{"compound": "reaction Ru(CH2CHCH2)2(cod)* → Ru(CH2CHCH2)(CH2CCH2)(cod)* + H* on Ru(0001) precovered with 1.9 CH2CHCH2 per nm²", "system": "1.59 nm² cell, cod: 1,5-cyclooctadiene", "method": "harmonic transition-state theory on optB88-vdW//rev-vdW-DF2", "remark": "the same calculation in rev-vdW-DF2 missed its lab check on clean surfaces' barriers; any barrier to entering the layer is left out; may be too fast, as any rise to the separated fragments isn't counted", "log10(sr) at 300 °C, with sr the reactive sticking coefficient without blocking by the layer": 0.0}
{"compound": "reaction HI* → H* + I* on Mo(110) precovered with 1.1 PhMe per nm²", "system": "surface cell area 1.75 nm²", "method": "harmonic transition-state theory on r2SCAN+rVV10//rev-vdW-DF2", "remark": "the same calculation in rev-vdW-DF2 missed its lab check on clean surfaces' barriers; any barrier to entering the layer is left out", "log10(sr) at 300 °C, with sr the reactive sticking coefficient without blocking by the layer": 0.0}
{"compound": "loss of one H atom from adsorbed Ir(CH2CHCH2)(CO)3 to the Ir(111) surface, leaving Ir(CH2CHCH)(CO)3* and H*, at a CO precoverage of 5.6 per nm²", "system": "surface cell area 1.61 nm²", "method": "harmonic transition-state theory on RPBE//rev-vdW-DF2", "remark": "the barrier may be far too high, as the path may not begin at the reactant's lowest pose; may be too fast, as any rise to the separated fragments isn't counted", "log10(sr) at 300 °C, with sr the reactive sticking coefficient without blocking by the layer": -12.7}
{"compound": "elementary step Rh(acac)(CO)2* → Rh(CH3C(O)CHC(CH2)O)(CO)2* + H* on CH3-precovered Rh(111) (6.4 CH3/nm²)", "system": "1.57 nm² cell, acac: acetylacetonate", "method": "harmonic transition-state theory on r2SCAN+rVV10//rev-vdW-DF2", "remark": "the same calculation in rev-vdW-DF2 missed its lab check on clean surfaces' barriers; the barrier may be too high, as the path starts above the reactants' lowest state; any barrier to entering the layer is left out; the slab's lower magnetic state isn't used; may be too fast, as any rise to the separated fragments isn't counted", "log10(sr) at 300 °C, with sr the reactive sticking coefficient without blocking by the layer": 0.0}